Calculated properties

Calculations on monoclinic Ta₁₆V₂N₉ in C2/m, monoclinic (middle pair) with BEEF-vdW yield a density of states within about 0.4 eV of the Fermi level of 0.431 states/eV per atom.
With r2SCAN-L, we obtain for a mercury dopant on a silver site in tetragonal AgCu₂SbSe₄ in I4̄2m, tetragonal (1 in 4) a density of states within about 0.4 eV of the Fermi level of 0.310 states/eV per atom.